Q: What does r2SCAN shifted to the HSE06 gap give for BeGeN₂ (I-42d)?
A: The lowest photon energy with direct absorption coefficient α_dir ≥ 1 μm⁻¹ is 4.76 eV, the calculated absorption threshold measured from the band-gap energy is 0.30 eV, the lowest photon energy with direct absorption coefficient α_dir ≥ 10 μm⁻¹ is 5.49 eV, the α_dir(589 nm) is 0.00 per μm and the theoretical maximum power conversion efficiency of a 0.5 μm thick solar cell from direct absorption is 0.0 %.

Task: estimate the r2SCAN meta-GGA result for Cu₂ZrSe₂S (C2/m).
Answer: occupation n_3d per Cu atom 9.7, occupied Cu 3d band centre relative to the VBM -2.34 eV, occupation n_4d per Zr atom 2.8, occupation n_4p per Se atom 4.7, occupied Se 4p band centre relative to the VBM -3.39 eV and occupation n_3p per S atom 4.7